Simulation summary

1. single Au atom on suspended single-layer 1T-HfS2 with one V_S in the top face, at the saddle point for penetration through the sheet: r2SCAN+rVV10 h above the central plane of the sheet -2.44 Å, net atomic charge of Au from Bader analysis 0.09 e, shortest Au-S distance 2.30 Å, shortest Au-Hf distance 2.72 Å, E_def of the sheet 1.19 eV